Computed values

compound; system; theory; remark; lower limit of log10 of the uptake rate on Cu(111) over that on dried SiO2 (150 °C); lower limit of log10 of the uptake rate on Cu(111) over that on dried SiO2 (250 °C); lower limit of log10 of the uptake rate on Cu(111) over that on dried SiO2 (350 °C); upper limit of log10 of the uptake rate on Cu(111) over that on dried SiO2 (150 °C); upper limit of log10 of the uptake rate on Cu(111) over that on dried SiO2 (250 °C); upper limit of log10 of the uptake rate on Cu(111) over that on dried SiO2 (350 °C)
bare Cu(111) versus dried amorphous SiO2, with strained, exposed Si and 1.4 free OH per nm²; initial uptake of methoxo(methyl)bis(methylcyclopentadienyl)hafnium with no inhibitor, precursor pressure of 10 Pa; transition-state theory on r²SCAN+rVV10 (no better than guessing on published processes); "this method missed its lab check on sticking probabilities; first steps on ideal surfaces, not a film's selectivity; one patch of a glass that a learned potential made; the limits are for a further step that takes 1 s or no time; the slab has a lower form; this approach missed its lab check on selectivity; uptake on Cu(111) may be too high; uptake on dried SiO2 may be too high"; -5.3; -5.9; -6.0; -0.1; -0.9; -1.7